compound  symmetry  case  theory  result
K2NaGaI4  P2/m  Se at the I position (next to 2 Ga, 3 K and 1 Na), 12.5% Se-doped  hybrid DFT (HSE06)  theoretical largest energy gap near the Fermi level 1.857 eV; theoretical E_LUMO − E_HOMO 0.928 eV; net magnetic moment of the simulation cell (spin only) 1 μ_B; max. atomic spin moment ms 0.262 μ_B
Ag2Al2S2TeSe  P1  -  DFT (r2SCAN)  direction-averaged hole mass mh (harmonic mean) 0.486 m_0; G_VRH 18.92 GPa; VRH Young's modulus 51.26 GPa; mixing energy relative to AgAlSTe and AgAlSSe in the Cc structure 4.154 meV per atom; Poisson's ratio (Voigt–Reuss–Hill average) 0.354; polycrystalline longitudinal sound velocity 4.251 km s⁻¹